compound	space group	method	remark	result	experimental value
LiAg3C2O6	P1	PBEsol	-	crystal density 5.233 g/cm³; ⟨dNN⟩ 1.564 Å; lattice constant a 3.149 Å; cell length b 4.881 Å; c-axis length 9.398 Å; avg. distance from Ag to its 3 NNs 2.254 Å	-
Al₁₀InYN₁₂	P1̄, no. 2	PBE	-	crystal density 4.686 g/cm³; ⟨dNN⟩ 2.008 Å; lattice constant a 5.952 Å; cell length b 6.698 Å; c-axis length 6.709 Å; avg. distance from Y to its 6 NNs 2.259 Å	-
Ga4AlIn3Sb8	P3m1	PBE	-	crystal density 5.196 g/cm³; ⟨dNN⟩ 2.725 Å; lattice constant a 8.991 Å; c-axis length 7.415 Å; avg. distance from Al to its 4 NNs 2.699 Å; avg. distance from In to its 4 NNs 2.834 Å	-
KRb3Cd4Cl12	Im-3m	PBE	-	crystal density 3.335 g/cm³; ⟨dNN⟩ 2.848 Å; lattice constant a 10.52 Å; avg. distance from Rb to its 12 NNs 3.726 Å; avg. distance from K to its 12 NNs 3.704 Å	-
ZrSiO4	Pmc21	PBEsol	-	crystal density 2.960 g/cm³; ⟨dNN⟩ 1.754 Å; lattice constant a 5.966 Å; cell length b 8.256 Å; c-axis length 4.176 Å; avg. distance from Zr to its 4 NNs 2.022 Å	ZrSiO4 (phase not stated): density = 4.6 g/cm³ (293 K)
arsenic(III) sulfide (As₂S₃)	C2/m, no. 12	PBE+D3(BJ)	-	crystal density 3.990 g/cm³; ⟨dNN⟩ 2.383 Å; lattice constant a 12.85 Å; cell length b 3.576 Å; c-axis length 8.959 Å; conventional unit cell angle β 95.88 degrees	As2S3 (phase not stated): density = 3.43 g/cm³ (300 K)
L12 Pd₃Co	-	PBEsol	-	crystal density 11.46 g/cm³; ⟨dNN⟩ 2.686 Å; lattice constant a 3.798 Å; avg. distance from Pd to its 12 NNs 2.686 Å; avg. distance from Co to its 12 NNs 2.686 Å	-
Pd₂Se₂TeS	P2₁, no. 4	PBEsol	-	crystal density 6.398 g/cm³; ⟨dNN⟩ 2.368 Å; lattice constant a 5.653 Å; c-axis length 5.856 Å; conventional unit cell angle β 90.15 degrees; avg. distance from S to its 3 NNs 2.306 Å	-
Ni₃FeO₄	Pm3̄m, no. 221	PBE	not the ground state	crystal density 6.392 g/cm³; ⟨dNN⟩ 2.126 Å; lattice constant a 4.252 Å; avg. distance from Fe to its 6 NNs 2.126 Å; avg. distance from Ni to its 6 NNs 2.126 Å	-
BaSrHf2Pt4Bi4	R3m	PBEsol	-	crystal density 11.67 g/cm³; ⟨dNN⟩ 2.780 Å; lattice constant a 4.647 Å; c-axis length 50.19 Å; avg. distance from Sr to its 10 NNs 3.290 Å; avg. distance from Ba to its 10 NNs 3.488 Å	-
Sn3GeSi8	P1	PBEsol	-	crystal density 3.872 g/cm³; ⟨dNN⟩ 2.407 Å; lattice constant a 6.978 Å; cell length b 7.001 Å; c-axis length 7.015 Å; avg. distance from Ge to its 4 NNs 2.480 Å	-
GaInCdSe₄	I4̄, no. 82	PBEsol	-	crystal density 5.499 g/cm³; ⟨dNN⟩ 2.483 Å; lattice constant a 5.720 Å; c-axis length 11.31 Å; avg. distance from In to its 4 NNs 2.610 Å; avg. distance from Ga to its 4 NNs 2.425 Å	-
TaNbRe2Si8	P-1	PBE	-	crystal density 8.684 g/cm³; ⟨dNN⟩ 2.634 Å; lattice constant a 4.576 Å; cell length b 6.455 Å; c-axis length 6.497 Å; avg. distance from Nb to its 10 NNs 2.649 Å	-
Ti₂ZrHfPb₄O₁₂	I4mm, no. 107	PBEsol	-	crystal density 8.652 g/cm³; ⟨dNN⟩ 2.066 Å; lattice constant a 5.653 Å; c-axis length 16.65 Å; avg. distance from Zr to its 5 NNs 2.037 Å; avg. distance from Hf to its 5 NNs 2.019 Å	-
Sn₂Cd₂As₃P	C2, no. 5	PBE	-	crystal density 5.218 g/cm³; ⟨dNN⟩ 2.608 Å; lattice constant a 13.51 Å; cell length b 6.169 Å; c-axis length 6.135 Å; conventional unit cell angle β 116.7 degrees	-
ZrSi₂N₄	P2₁/m, no. 11	PBEsol	-	crystal density 3.899 g/cm³; ⟨dNN⟩ 1.783 Å; lattice constant a 7.914 Å; cell length b 3.052 Å; c-axis length 7.929 Å; conventional unit cell angle β 115.2 degrees	-
niobium tetratelluride (NbTe₄)	P4/mcc, no. 124	PBEsol	-	crystal density 7.073 g/cm³; ⟨dNN⟩ 2.862 Å; lattice constant a 6.465 Å; c-axis length 6.779 Å; avg. distance from Nb to its 8 NNs 2.862 Å	a = 6.499, c = 6.837 Å (tP10 subcell, subcell of the true structure)
CdZnGeSiO₆	R3, no. 146	PBEsol	-	crystal density 6.084 g/cm³; ⟨dNN⟩ 1.869 Å; lattice constant a 4.961 Å; c-axis length 14.38 Å; avg. distance from Zn to its 3 NNs 1.998 Å; avg. distance from Cd to its 3 NNs 2.162 Å	-
Si₄Ge₂CSn	Pm, no. 6	PBEsol	-	crystal density 4.175 g/cm³; ⟨dNN⟩ 2.183 Å; lattice constant a 6.179 Å; cell length b 3.741 Å; c-axis length 6.682 Å; conventional unit cell angle β 90.01 degrees	-
Al₃YN₄	I4/mmm, no. 139	LDA	-	crystal density 4.687 g/cm³; ⟨dNN⟩ 2.012 Å; lattice constant a 4.409 Å; c-axis length 8.235 Å; avg. distance from Al to its 6 NNs 2.140 Å	-
IrNi₅Pd₂Si₈	Cm, no. 8	PBEsol	-	crystal density 7.455 g/cm³; ⟨dNN⟩ 2.312 Å; lattice constant a 10.56 Å; cell length b 6.705 Å; c-axis length 7.824 Å; conventional unit cell angle β 132.1 degrees	-
beryllium aluminate (BeAl₂O₄)	P2₁/m, no. 11	PBE	-	crystal density 2.847 g/cm³; ⟨dNN⟩ 1.717 Å; lattice constant a 7.544 Å; cell length b 2.958 Å; c-axis length 7.581 Å; conventional unit cell angle β 118.9 degrees	BeAl2O4 (orthorhombic, Pnma): density = 3.76 g/cm³ (theoretical density)
Sc₂SbAsSe₄Te₂	Pm, no. 6	r²SCAN+D3(BJ)	-	crystal density 5.464 g/cm³; ⟨dNN⟩ 2.723 Å; avg. distance from Sb to its 6 NNs 2.888 Å; avg. distance from As to its 6 NNs 2.818 Å	-
HfTeSe	P3m1	PBE+D3(BJ)	-	crystal density 8.052 g/cm³; ⟨dNN⟩ 2.732 Å; avg. distance from Se to its 3 NNs 2.659 Å; avg. distance from Te to its 3 NNs 2.880 Å	-
AlGaInPAs₂	Pm, no. 6	PBEsol	-	crystal density 4.599 g/cm³; ⟨dNN⟩ 2.432 Å; lattice constant a 7.034 Å; cell length b 4.054 Å; c-axis length 9.935 Å; conventional unit cell angle β 90.21 degrees	-
Al₄Y₃LaO₁₂	Im3̄m, no. 229	PBE	-	crystal density 5.609 g/cm³; ⟨dNN⟩ 2.021 Å; lattice constant a 7.476 Å; avg. distance from La to its 12 NNs 2.668 Å; avg. distance from Y to its 12 NNs 2.635 Å	-
GaB₃As₄	P4̄3m, no. 215	PBE	-	crystal density 5.148 g/cm³; ⟨dNN⟩ 2.171 Å; lattice constant a 5.061 Å; avg. distance from B to its 4 NNs 2.148 Å; avg. distance from Ga to its 4 NNs 2.335 Å	-
CaCo2S4	Fd-3m	PBEsol	-	crystal density 3.831 g/cm³; ⟨dNN⟩ 2.321 Å; lattice constant a 9.975 Å; avg. distance from Ca to its 4 NNs 2.576 Å	-
PbSrTl₂I₆	C2/m, no. 12	r2SCAN	-	crystal density 5.657 g/cm³; ⟨dNN⟩ 3.296 Å; lattice constant a 15.35 Å; cell length b 4.701 Å; c-axis length 11.92 Å; conventional unit cell angle β 90.35 degrees	-
NiCo₃MoV	C2, no. 5	PBE	-	crystal density 8.980 g/cm³; ⟨dNN⟩ 2.517 Å; lattice constant a 4.405 Å; cell length b 7.698 Å; c-axis length 4.408 Å; conventional unit cell angle β 108.9 degrees	-
MgCu2ZnO4	Pmmm	PBEsol	-	crystal density 6.269 g/cm³; ⟨dNN⟩ 2.093 Å; lattice constant a 2.984 Å; cell length b 4.192 Å; c-axis length 5.947 Å; avg. distance from Mg to its 6 NNs 2.091 Å	-
AuNa₂KO	P4/mmm, no. 123	PBEsol	-	crystal density 4.500 g/cm³; ⟨dNN⟩ 2.547 Å; avg. distance from K to its 2 NNs 2.618 Å; avg. distance from Na to its 2 NNs 2.292 Å	-